crystal & case & theory & remark & maximum possible log10 k∞ at 200 °C, k∞ in s⁻¹ & maximum possible log10 k∞ at 300 °C, k∞ in s⁻¹ & maximum possible log10 k∞ at 400 °C, k∞ in s⁻¹ \\
\hline
the gas-phase reaction RhCp(C2H4)2 → Rh(C2H4)2 + Cp & - & a collision-limit estimate on r²SCAN-D4//PBE0-D3(BJ) & not checked against measurements & -17.0 & -10.6 & -6.1 \\
gas-phase reaction MnCp(CO)2(CNMe) → MnCp(CO)2 + CNMe & CNMe: methyl isocyanide & a collision-limit estimate on CCSD(T)//PBE0-D3(BJ) & not checked against measurements; a ground state's spin is unsure & -6.0 & -1.6 & 1.5 \\
gas-phase reaction GaH2F → GaHF + H & - & a collision-limit estimate on ωB97M(2)//PBE0-D3(BJ) & not checked against measurements & -19.5 & -13.2 & -8.7 \\
the gas-phase reaction Zn(vinyl)Cl → ZnCl + vinyl & - & a collision-limit estimate on ωB97M(2)//PBE0-D3(BJ) & not checked against measurements & -20.0 & -13.3 & -8.6 \\
gas-phase reaction HfCp(NMe2)3 → HfCp(NMe2)2 + NMe2 & - & a collision-limit estimate on ωB97M-V//PBE0-D3(BJ) & not checked against measurements & -21.3 & -14.1 & -9.1 \\
gas-phase reaction PF3 → PF2 + F & - & a collision-limit estimate on CCSD(T)//PBE0-D3(BJ) & not checked against measurements & -42.6 & -32.0 & -24.7 \\
gas-phase reaction BiMe2(CF3) → BiMe2 + CF3 & - & a collision-limit estimate on r²SCAN-D4//PBE0-D3(BJ) & not checked against measurements & -4.1 & -0.1 & 2.6 \\
gas-phase reaction AlCl2(OtBu) → AlCl(OtBu) + Cl & - & a collision-limit estimate on ωB97M-V//PBE0-D3(BJ) & not checked against measurements & -37.9 & -28.3 & -21.6 \\